First-principles data

When interstitial C near the SiO2/4H-SiC interfaces on both polar faces (6.1 Å into the 4H-SiC from interface 2, the C face, (000-1), of 4H-SiC against SiO2, bonded to 1 C + 2 Si at charge +2, bonded to 4 Si at charge -2) is calculated with HSE06 (remark: one site in one model; a lower state of another sort isn't counted; this method missed its lab check), the thermodynamic charge-state transition energy (+2/+1) measured from the valence band top of 4H-SiC is 0.81 eV, the ε(+2/+1) relative to the conduction band minimum of 4H-SiC, measured downward is 2.32 eV, the Fermi level above the amorphous SiO2 VBM at which charge states +2 and +1 have equal formation energy is 3.26 eV and the thermodynamic transition level (+2/+1), energy below the conduction band minimum of amorphous SiO2 is 4.21 eV.
We ran r2SCAN+rVV10 on tetragonal (P42/nmc) HfO2 with Lu on 6.25% of the cation sites and Ta on 6.25% of the cation sites (stress-free, one quasi-random Hf28Lu2Ta2O64 cell) (remark: the tetragonal cell is distorted, and is tetragonal only on average) and found that its mean Lu charge state from Bader partitioning, positive for electron loss is 2.24 e, its mean Hf charge state from Bader partitioning, positive for electron loss is 2.74 e, its mean Ta charge state from Bader partitioning, positive for electron loss is 3.01 e and its mean O charge state from Bader partitioning, positive for electron loss is -1.36 e.
When a Si dangling bond (backed by three Si, a centre of the Pb family) near the interface of Si2N2O on Si(001) (0.9 Å into the Si from interface 1) is calculated with HSE06 (remark: one site in one model; this method failed its lab check), the Fermi level above the amorphous Si2N2O VBM at which charge states 0 and -1 have equal formation energy is 2.60 eV and the thermodynamic transition level (0/-1), energy below the conduction band minimum of amorphous Si2N2O is 2.41 eV.
When S-site Nb in free-standing 2H-MoS2 single layer is calculated with HSE06 (remark: such sites, shapes and spins missed their lab check), the net spin magnetic moment (q = -1) is 2 Bohr magnetons, the separation between the Nb atom and its closest neighbour, Mo, for q = -1 is 2.59 Å and the Bader partial charge on the Nb atom, cell charge -1 is 0.90 e.
We ran RPBE on an Al self-interstitial in Al3Ir (#194) (remark: the same calculation in r2SCAN missed its lab check on diffusion in compounds; may depend on the cell's size; may not be converged with the cell's size; the crystal distorts easily, so it may depend on the cell) and found that its in-plane migration energy E_m (⊥ c) is 0.90 eV, its migration energy in the basal plane, referenced to the lowest-energy metastable state on the migration path is 0.54 eV, its c-axis migration barrier is 1.57 eV and its E_m (∥ c) from the lowest metastable minimum on the path is 1.21 eV.
When an isolated pair of neutral O and Cu atoms (lowest electronic state found, spin-unrestricted) is calculated with scalar-relativistic r2SCAN, the ⟨S**2⟩ at r = 0.125 Å is 0.75, the ⟨S**2⟩ at r = 0.15 Å is 0.75, the ⟨S**2⟩ at r = 0.2 Å is 0.75, the ⟨S**2⟩ at r = 0.25 Å is 0.75, the ⟨S**2⟩ at r = 0.3 Å is 0.76 and the ⟨S**2⟩ at r = 0.35 Å is 0.75.
We ran r2SCAN-D4//ωB97X-D3(BJ) on the electron-induced dipolar dissociation of gaseous VCl3(NCO) into Cl⁻ and VCl2(NCO)⁺ (remark: not checked against measurements) and found that its thermodynamic energy threshold E_thr at 0 K is 8.51 eV.
When [WO2(H3SiO4)2(H2O)2] in water (distorted octahedral, singlet, ligand bound by 2 O, protonated at O ×6; ligand, in any protonation state: silicate) is calculated with B3LYP-D4/C-PCM with no outer waters, the largest harmonic wavenumber is 3809 cm^-1.
We ran scalar-relativistic r2SCAN on a pair of neutral Be and Sb atoms in vacuum (lowest electronic state found, unrestricted calculation) and found that its ⟨S**2⟩ at r = 1.5 Å is 0.76, its ⟨S**2⟩ at r = 1.6 Å is 0.76, its ⟨S**2⟩ at r = 1.8 Å is 0.76, its ⟨S**2⟩ at r = 2 Å is 0.77 and its ⟨S**2⟩ at r = 2.2 Å is 3.76.
We ran r²SCAN on Al-doped polar orthorhombic HfO2 (Pca2₁) with Al on 6.25% of cation sites and charge-compensating vacancies on 1.56% of O sites (film orientation (001), -2% biaxial strain, Hf30Al2O63 simulation cell, one quasi-random structure) (remark: not checked against measurements) and found that its mean static dielectric constant at fixed strain is 22.1, its static dielectric constant normal to the film at fixed strain is 26.0, its ε_∞ (mean) is 4.63, its ε_aa(0) at fixed strain, a being the long axis is 18.8, its static dielectric constant along b at fixed strain is 21.6 and its static dielectric constant along the polar c axis at fixed strain is 26.0.
When the aqueous cleavage of the Si-O bond of Si(OSiH3)2(OH)-OSiH3 (a cluster model of SiO2) by water (3 further explicit waters, in pure water, associative path) is calculated with ωB97M-V/C-PCM//B3LYP-D4 (remark: this method missed its lab check; in ωB97M-V/SMD it lies below a neighboring minimum, so is no barrier from that side), the ΔG‡(TS2, H transfer) measured from the separated reactants at 25 °C is 83.7 kJ mol⁻¹ and the G_rel of the 3rd TS (H transfer, T = 25 °C, zero at separated reactants) is 76.7 kJ mol⁻¹.
When the reaction O-H* + Hf(NO3)4 → O-Hf(NO3)3* + HNO3 on W native oxide, modeled as a-WO3 with 4.1 OH/nm² (1.46 nm² supercell) is calculated with r2SCAN+rVV10 (remark: one patch of a glass that a learned potential made; the path is probably at a poor site), the d_Hf-O (new bond, product state) is 2.03 Å.
When the recoil ejection of Si(NH2) from the surface of Si(100)-(2×1), with one NH2 and one H on each dimer, and every NH2 on the same side of the row (center-of-mass impulse on Si(NH2) along the outward normal, with its Si atom 2.25 Å below the highest atom and 3 Si-Si bonds to the substrate, cell area 1.18 nm², T = 0 K) is calculated with r²SCAN (remark: Bader's method divides the host's own bonds unreliably), the net Bader charge of the kicked silicon atom prior to recoil is 0.86 e and the average Bader charge on the bonded Si neighbours prior to recoil is 0.17 e.
We ran GGA-PBEsol on η2-CuAl (C2/m) (remark: not checked against measurements) and found that its S_F, summed over both spins is 25.4 Å⁻², its average carrier speed at the Fermi level is 11.2 ×10⁵ m/s and its g(E_F), electronic density of states per atom at the Fermi level is 0.203 states/(eV atom).
We ran optB88-vdW on rev-vdW-DF2 geometries on an ordered monolayer of the thiol C4H10S (R-SH → RS* + ½ H2, R = butyl) on clean Ir(111) (molecules packed at 4.49 per nm², 2 to a cell) (remark: not checked against measurements; noisy by about 0.05 eV) and found that its work function of the bare surface is 5.77 eV.
When regular In–O bond near the interface between amorphous In3GaZn2O8 and amorphous HfO2 on top of it (2.3 Å into the amorphous In3GaZn2O8 from interface 1, total charge 0, reaction: In-O + H2 → In-H + H-O) is calculated with r2SCAN+rVV10 (remark: one path at one site in one model; the bonds that change differ from those named; not checked against measurements), the forward energy barrier is 1.09 eV, the energy of the transition state relative to the final state is 0.41 eV and the E_FS − E_IS is 0.68 eV.
When the reaction O-[C6H15Si]* + Hf(NMe2)4 → O-Hf(NMe2)3* + [C6H15Si]NMe2 (Hf(NMe2)4 = tetrakis(dimethylamido)hafnium) at a full inhibitor layer of butyl(dimethylamino)dimethylsilane (bound by SiMe2(nBu)(NMe2) + H* → SiC6H15* + C2H7N; 2.1 per nm²), less one molecule per cell, on a-SiO2 with a surface OH coverage of 4.1 per nm² (1.45 nm² supercell) is calculated with rev-vdW-DF2//r2SCAN+rVV10 (remark: not checked against measurements; one patch of a glass that a learned potential made; the slab has a lower form), the reaction energy from the separated reactants to the adsorbed products is -0.37 eV and the overall reaction energy, separated reactants to separated products is -0.06 eV.
We ran r2SCAN + T-matrix and Boltzmann transport on Ti replacing Zn in wurtzite ZnO (#186) (+2 charge state, 1 × 10²⁰ defects per cm³, excluding phonon scattering by free carriers) (remark: this method missed its lab check on dopants that give free carriers; the defect's scattering is probably a little low) and found that its lattice thermal conductivity perpendicular to the c axis at 300 K is 36.1 W/(m K) and its phonon thermal conductivity parallel to the c-axis at T = 300 K is 38.3 W/(m K).
We ran optB88-vdW//r2SCAN+rVV10 on the reaction WF6 → WF6* (between the inhibitors) at a full inhibitor layer of acetylacetone (enol) (bound by Hacac → C5H7O2* + ½ H2; 3.4 per nm²), less one molecule per cell, on TiN(100) (clean surface) (1.78 nm² supercell) (remark: not checked against measurements; its electronic state is in doubt; the adsorbed precursor is ionized, so this holds only at about one per cell; the top may be a constrained point on the way into the layer) and found that its barrier height measured from the adsorbed state is 0.40 eV.
When polar orthorhombic (Pca21) Hf0.5Zr0.5O2 with Sc on 6.25% of the cation sites and compensating vacancies on 1.56% of the O sites ((001) film at +2% biaxial strain, one quasi-random Hf15Zr15Sc2O63 cell, uniform polarization reversal with the polar and spacer layers swapping roles) is calculated with r²SCAN (remark: the same calculation in r2SCAN+rVV10 missed its lab check; real films switch at far lower fields), the intrinsic coercive field from the maximum slope of the switching path, forward is 27.9 MV/cm and the backward-switching intrinsic E_c, from the steepest gradient of the energy–polarization path is 24.6 MV/cm.
When the gas-phase ion-pair formation e⁻ + HfMeCl → HfCl⁺ + CH3⁻ + e⁻ is calculated with B2GP-PLYP-D3(BJ)//ωB97X-D3(BJ) (remark: not checked against measurements), the thermodynamic energy threshold E_thr at 0 K is 10.08 eV.
When the reaction WCl5 → WCl4* + Cl* at a full inhibitor layer of acetylacetone (enol) (bound by Hacac → C5H7O2* + ½ H2; 2.7 per nm²), less one molecule per cell, on clean W(110) (1.48 nm² supercell) is calculated with r2SCAN+rVV10, the Bader partial charge on the reacting Cl atom in the transition-state structure is -0.62 e.
We ran HSE06 on an N dangling bond (backed by two Si) near the interface of nitrided SiO2 on Si0.75Ge0.25(110) strained to Si (0.2 Å into the Si0.75Ge0.25 from interface 2) (remark: one site in one model) and found that its spin-only total magnetic moment of the supercell, charge state -1 is 0.00 Bohr magnetons, its nearest-neighbour distance of the N atom (N–Si), q = -1 is 1.622 Å and its net atomic charge on the N atom from IAO population analysis, charge state -1 is -1.18 e.
We ran rev-vdW-DF2 on the reaction Ti(N(CH3)2)* → Ti(CH3NCH2)* + H* on Si-terminated TiSi(210) (axes b < c < a) (remark: this method puts whole depositions too far uphill) and found that its reaction energy with each species adsorbed separately is 0.21 eV.